{"formula": "a-HfO2 with an OH site density of 6.7 sites/nm²", "case": "tetrakis(dimethylamido)hafnium adsorbed on a full inhibitor layer of benzotriazole (bound by benzotriazole + OH* → C6H4N3* + H2O; 4.2 per nm²), less one molecule per cell,, 1.19 nm² cell", "xc": "r2SCAN+rVV10", "remark": "not checked against measurements; one patch of a glass that a learned potential made", "molecular adsorption energy (negative if bound) [eV]": -0.79}
{"formula": "clean (110) facet of W", "case": "tetrakis(tert-butoxo)hafnium adsorbed on a full inhibitor layer of butanethiol (bound by BuSH → C4H9S* + ½ H2; 6.1 per nm²), 1.48 nm² cell", "xc": "rev-vdW-DF2//r2SCAN+rVV10", "remark": "not checked against measurements", "molecular adsorption energy (negative if bound) [eV]": -0.55}
{"formula": "a-Si3N4 slab terminated by NH2 (4.3 nm⁻²) and NH (4.3 nm⁻²)", "case": "H2O adsorbed on a full inhibitor layer of octylphosphonic acid (bound by OctPO3H2 + NH2* → PC8H18O3* + NH3; 4.3 per nm²), 1.16 nm² cell", "xc": "r2SCAN+rVV10", "remark": "this method missed its lab check on layers' densities and losses; one patch of a glass that a learned potential made; the slab has a lower form", "molecular adsorption energy (negative if bound) [eV]": -0.26}
{"formula": "amorphous SiO2 with a methylated surface, used as a model of SiOCH, having 2.8 Si-CH3 and 1.4 OH per square nanometer", "case": "bis(N,N'-diisopropylacetamidinato)cobalt adsorbed, 1.45 nm² cell", "xc": "rev-vdW-DF2//r2SCAN+rVV10", "remark": "not checked against measurements; one patch of a glass that a learned potential made; the slab may have a lower form", "molecular adsorption energy (negative if bound) [eV]": -1.04}